ReMoS2Se2 (P21/m) | PBE+D3(BJ) | electronic DOS in a window of about ±0.4 eV centered on the Fermi energy: 0.404 states/eV per atom
In3As2Sb (P3m1), In_Sb^{×} defect, 24-atom cell | GGA-PBEsol | calculated energy of the lowest unoccupied state relative to the highest occupied state: 0.000 eV
W2S3Se (P2/m), sheet, 1 layer | MS2 | calculated Eg^dir: 1.853 eV
β-trisilicon tetranitride, v_N^{×} defect (site 1 of 2), 28-atom cell | GGA-PBE | net spin magnetization integrated over the cell: 1 μ_B | maximum atom-resolved spin moment: 0.204 μ_B
MoSeTe (Pmma), Bi_Mo defect (next to 2 Se and 4 Te), 1 in 8 | PBE0 (remark: doubtful) | net spin magnetization integrated over the cell: 0.000 μ_B | maximum atom-resolved spin moment: 0.000 μ_B
rhombohedral chromic bromide, sheet, 1 layer | GGA-PBEsol | IP: 6.20 eV
4H-carborundum | r²SCAN | E_form: -0.36 eV atom⁻¹ [expt.: formation enthalpy = -66.6 kJ/mol (4H)]
ScGe2SbSe5 (P3m1) | PET-MAD-S 1.6 (machine-learned potential) (remark: doubtful: it includes the strain energy of another functional's geometry) | E_form: -0.66 eV atom⁻¹